orthorhombic Al₃InPd₄La₂ (#21), neutral Pd-on-Al antisite (4-fold site), supercell size: 30 atoms by HSEsol -> N(E) within ~0.4 eV of EF 0.536 states/eV per atom
hexagonal SnCuHf (#186), Ti incorporated on the Hf sublattice, 1 out of 12 by r2SCAN+SOC -> N(E) within ~0.4 eV of EF 0.369 states/eV per atom